Calculated properties

CaCu6Ge2 (P4/mmm) by DFT-r2SCAN -> average volume of calcium atoms by Bader partitioning 13.5 Å^3, average volume of copper atoms by Bader partitioning 13.0 Å^3, average volume of germanium atoms by Bader partitioning 20.4 Å^3
rhombohedral Pt3Mg2Ge2 (R3m) by DFT-r2SCAN -> volume per atom 16.6 Å3/atom